Simulation summary

Within LDA, a bilayer of MoSiGeN4 (N-Si-N-Mo-N-Ge-N from the bottom) on MoSiGeN4 (N-Ge-N-Mo-N-Si-N from the bottom) midway between AbBcBbA BaAcAaB and AbBcBbA CbBaBbC stacking (site letters run upward through the stack, cations lowercase and anions uppercase) (remark: not checked against measurements) is found to have a stacking energy relative to AbBcBbA BaAcAaB of 40.65 meV per unit cell and an interlayer separation measured between the facing planes of atoms of 3.108 Å.

Within r2SCAN+rVV10, a bilayer of MoSiGeN4 (N-Ge-N-Mo-N-Si-N from the bottom) on WSi2N4 with its upper layer shifted 7/12 of the cell's long diagonal from AbBcBbA AcCbCcA stacking (sites lettered from the bottom, anions in capitals, strained to a common lattice, AbBcBbA BaAcAaB is at 1/3) (remark: not checked against measurements) is found to have a stacking energy relative to AbBcBbA BaAcAaB of 40.37 meV per unit cell, an interlayer separation measured between the facing planes of atoms of 3.048 Å and a potential step (top vacuum minus bottom vacuum) of 561.6 mV.